Calculated properties

Within r²SCAN+rVV10, the reaction SiCl4 → SiCl3* + Cl* (dissociative adsorption) on bare W(110) (1.13 nm² cell) (remark: not checked against measurements; other bonds change too) is found to have a reaction energy from separated reactants to product of -3.79 eV. A vacant O site neighboring substitutional Sc on the Hf site (Va_O–Sc_Hf) in ordered Hf₀.₅Zr₀.₅O₂ [Pc, #7] (O site, CN = 2 Hf + 1 Zr, ⟨d⟩ = 2.11 Å, M = 0 μB (q = +1) and 1 μB (q = 0)) was studied in HISS (remark: the host also self-traps holes; such values missed their lab check), where its emission bandwidth at 0 K for hole capture by a center of charge 0 equals 0.54 eV.